Si(110) with H termination away from the reaction site, reaction AsH3(g) → AsH2* + H* (dissociative adsorption) at two bonded surface atoms (bare Si and bare Si), 1.25 nm² cell / rev-vdW-DF2//r2SCAN+rVV10 (remark: r2SCAN+rVV10 missed its lab check on barriers) / activation energy with respect to the adsorbed reactant 0.46 eV / ETS relative to separated reactants -0.23 eV / reverse barrier 2.09 eV
SiOCH model surface of methylated a-SiO2 (2.8 Si-CH3/nm², 1.4 OH/nm²), reaction OH* + triazole → C2H2N3* + H2O (triazole = 1,2,4-triazole), 1.45 nm² cell / rev-vdW-DF2//r2SCAN+rVV10 (remark: r2SCAN+rVV10 missed its lab check on barriers; one patch of a glass that a learned potential made; the slab may have a lower form) / energy barrier with respect to the adsorbed state 1.45 eV / ETS relative to the separated reactants 0.50 eV
Si0.5Ge0.5(100)-(2×1):H (one H per dimer atom), etch step (*Si)2Si(OH)2 + H2O(g) → (*Si)Si(OH)3 + *SiH (H2O breaking the Si-Si back bond; once the site has reacted with 1 H2O), at the Si that starts bonded to O at 1.64, O at 1.65, Si at 2.36 and Si at 2.36 Å, whose 2.36 Å bond breaks, 1.22 nm² cell / rev-vdW-DF2//r2SCAN+rVV10 (remark: r2SCAN+rVV10 missed its lab check on barriers; one random arrangement of the alloy) / reaction barrier measured from the adsorbed initial state 1.28 eV / TS energy relative to isolated reactants 0.79 eV / reverse barrier 1.59 eV